Bi2LiNaO6 (R3) by SevenNet-l3i5 (machine-learned potential) → average volume per atom 14 Å³/atom
CdSnO2 (P4mm) by PBE+D3(BJ) → average volume per atom 17 Å³/atom
Nb2TaK3O9 (Cmmm), +0.5% uniaxial strain along [010] by PBEsol → m_e* 0.39 m₀
Ni2GeSi (Pmn21), +1% biaxial strain in the (010) plane by PBE → longest Ge–neighbour distance in the first coordination sphere 2.791 Å, out-of-plane strain ε_⊥ for the (010) orientation -0.900 %